{"compound": "a free-standing (001) film of 6 cation layers cut from polar orthorhombic (Pca21) ZrO2", "system": "polar axis c, 1×2 cell, with 2 × (OH⁻ added on the positive face and H⁺ added on the negative face), doped with 1 Ce for Zr per 53 Å² cell, dopants in the outermost cation layer at the polarization's negative face", "method": "LDA on r2SCAN+rVV10 geometries", "remark": "not checked against measurements", "solution energy (taking up fluorite CeO2 and giving off monoclinic ZrO2) [eV per Ce]": -0.354}
{"compound": "unsupported (110) slab of rutile TiO2 (space group P42/mnm) containing 6 cation layers", "system": "bare 2×1 supercell of 38 Å² with 1 Ce substituting for Ti, dopants in the surface cation layer", "method": "r2SCAN on r2SCAN+rVV10 geometries", "remark": "not checked against measurements", "solution energy (taking up fluorite CeO2 and giving off rutile TiO2) [eV per Ce]": 1.417, "change on doping in the vacuum-level step (face near the dopants minus far face) [eV]": -1.78}